Calculated properties

r²SCAN gives an O atom (bonded to 1 In and 2 Ga; 2.92 Å from the defect) at interstitial H (charge -1; as H on metal; nearest metals Ga at 1.5 Å, In at 3.0 Å, Ga at 3.2 Å, Ga at 3.4 Å and Ga at 3.5 Å) in low-density a-InGaZnO4 (ρ = 4.75 g/cm³) (remark: such values missed their lab check; a learned potential made the glass; usually not the lowest form at this charge) a ¹⁷O quadrupolar coupling constant C_Q of 6.48 MHz and an EFG asymmetry parameter η of 0.05.